crystal; symmetry; functional; lowest zone-center optical phonon frequency (negative if imaginary) [cm^-1]
FePdAl2; P4/mmm; SevenNet-l3i5 (machine-learned potential); 123.1
La-Zn-Ga compound La2ZnGa2; C2/m; SevenNet-0 (machine-learned potential); 33.95
Ba-In-Ga compound BaIn2Ga; Amm2; PET-OMAD-S (machine-learned potential); 48.00
Sr2CdPAs; Cmc21; PBEsol; 70.48
NbW4Mo; P3m1; PET-OMAD-S (machine-learned potential); 139.2
FrNa2AsS4; I-42m; PET-MAD-S 1.6 (machine-learned potential); 30.49
ScAg8; I4/mmm; PET-OMat-S (machine-learned potential); 80.20
Fe-Ir compound Fe3Ir8; C2/m; PBEsol; 76.92
manganese telluride (Mn2Te3); P6_3/mcm; PBEsol; 72.80
yttrium scandium aluminum nitride (YScAl2N4); R3m; PET-OMat-S (machine-learned potential); 125.9
La-Cu-Sn compound La3Cu2Sn2; Immm; MACE-MPA-0 (machine-learned potential); 28.41
titanium tin telluride (Ti4SnTe8); F-43m; SevenNet-l3i5 (machine-learned potential); 24.13
Au-Ag-Ga compound Au2Ag7Ga2; C2/m; PET-MAD-S 1.6 (machine-learned potential); 35.62
platinum nickel germanide (Pt5NiGe3); Amm2; PBEsol; 52.84
V8Mo4Cr; C2/m; SevenNet-l3i5 (machine-learned potential); 73.23
Ru-Co-Cu-Al compound RuCoCu2Al6; P3m1; MACE-MPA-0 (machine-learned potential); 92.75
Ta4Al2CN; P-3m1; PBEsol; 63.89
Hf3Ru2Pd; P4/mmm; PET-OMAD-S (machine-learned potential); 62.87
TlMnAsI6; P312; PET-OMat-S (machine-learned potential); 22.66
Cu2Bi2O2SSe; P4mm; rVV10; 40.83
tantalum cobalt aluminum antimonide (Ta2Co2AlSb); I-42d; SevenNet-l3i5 (machine-learned potential); 71.64
Co-Al compound CoAl3; P6_3/mmc; PET-OMat-S (machine-learned potential); 115.3
Pb3CdS2Se2; R-3m; PBEsol; 41.08
Ta-Mo compound Ta4Mo3; R3m; EAM (force field); 104.0